DFT results

When orthorhombic Pt2LuSi (No. 62) is calculated with DFT (r2SCAN), the majority-minus-minority spin polarisation of the current is 0.0 %, the smallest unscreened plasma frequency for any polarisation direction is 2.50 eV, the free-carrier plasma frequency along the direction where it is highest is 3.45 eV, the ρλ is 22.5 10⁻¹⁶ Ω m², the minimum ρλ over the transport axes is 18.6 10⁻¹⁶ Ω m² and the worst-axis ρλ product is 35.9 10⁻¹⁶ Ω m².

When TlZr2C MAX phase is calculated with DFT (r2SCAN), the D_calc is 8.93 g/cm3, the formation energy with respect to competing phases is -63 meV atom⁻¹, the energy of cohesion is 6.02 eV/atom and the DOS at the Fermi level is 0.28 per eV per atom. Measurements on it find a density of 9.17 g/cm³ (M2AX (211 MAX phase), theoretical density from lattice parameters).

When trigonal K2SeO3 (No. 147) is calculated with hybrid DFT (HSE06), the high-frequency dielectric constant is 2.39, the wavenumber of the lowest optical phonon at the Γ point is 77 cm^-1 and the highest Γ-point phonon frequency including LO–TO splitting is 852 cm^-1.

When orthorhombic PtSi is calculated with DFT (r2SCAN), the modulus of rigidity is 76 GPa and the modulus of elasticity in tension is 202 GPa.

When InHf2C MAX phase (No. 194) is calculated with DFT (r2SCAN), the calculated energy gap is 0.0 eV. As measured, it has a band gap of 0 eV (211 MAX phase, a metal, no gap).

When rhombohedral Hf2CN (No. 166) is calculated with DFT (r2SCAN), the average volume per atom is 12 Å^3/atom.

We ran hybrid DFT (HSE06) on orthorhombic PbK2O3 (No. 36) and found that its high-frequency dielectric constant is 3.17, its wavenumber of the lowest optical phonon at the Γ point is 75 cm^-1 and its highest Γ-point phonon frequency including LO–TO splitting is 633 cm^-1.

When cubic AlLiK2F6 is calculated with DFT (r2SCAN), the static dielectric constant is 7.

When RbScO2 (P63/mmc) is calculated with DFT (r2SCAN), the D_calc is 4.61 g/cm3, the formation energy with respect to competing phases is -27 meV atom⁻¹ and the energy of cohesion is 5.55 eV/atom.

We ran DFT (r2SCAN) on trigonal SnCs2F6 (No. 164) and found that its average volume per atom is 19 Å^3/atom.

When rhombohedral Sr2SbI (No. 166) is calculated with r²SCAN+rVV10, the calculated energy gap is 1.4 eV.

When antiperovskite InSc3N (No. 221) is calculated with DFT-PBEsol, the relative temperature coefficient of the electron-phonon resistivity, d(ln ρ)/dT, at 300 K is 0.43 % per K.

When ScOI (P4/nmm) is calculated with r²SCAN+D4, the me* is 2.19 mₑ.

When Re3Ni (P63/mmc) is calculated with DFT (r2SCAN), the E_form is -0.1 eV/atom.

When monoclinic PtCaSi (No. 14) is calculated with DFT (r2SCAN), the E_form is -1.0 eV/atom.

When cubic AlHfAu2 (No. 225) is calculated with PBEsol, fully quasi-harmonic, the fully quasi-harmonic average linear thermal expansivity at 300 K using the PBEsol functional is 13.8 10⁻⁶/K.